| Formula | Space group | System | Theory | Remark | Result |
|---|---|---|---|---|---|
| CrVO4-type InO₄P | - | - | r2SCAN | - | total magnetic moment per atom 0.00 μB per atom |
| Ge₂₄KMoSn₆Te₃₂ | R3m | - | r2SCAN+rVV10 | the magnetic order is undecided | total magnetic moment per atom 0.05 μB per atom |
| Ta2FeCo3Al2 | Pn-3m | - | r2SCAN | - | calculated band gap 0.00 eV |
| YCu3S3 | R-3 | element: Cu, temperature: 600, vacancies: 0 | PET-MAD corrected by r2SCAN, by classical dynamics | - | base-10 logarithm of the tracer self-diffusion coefficient of copper at 600 K with no defects introduced (value or upper bound) -7.92 log₁₀ of cm²/s; log₁₀ Cu-ion conductivity (or upper bound) of the defect-free crystal at 600 K from MD with a DFT-corrected potential -2.94 S/cm |
| Mg35Mn4GeO40 | Cm | - | r2SCAN+U | - | bulk elastic modulus 163 GPa |
| NiO₈P₂Ti | C2/m | - | r2SCAN+U | - | bulk elastic modulus 101 GPa |
| B₈F₄O₁₃Sr₃ | Cm | - | r2SCAN | - | mean atomic volume 9.3 Å³ per atom |
| Ga₂MgN₄Si | I4̄2m | - | r2SCAN+rVV10 | - | calculated density 4.72 g cm⁻³; E_hull (compound itself excluded from the hull) 28 meV per atom; E_coh 5.01 eV per atom |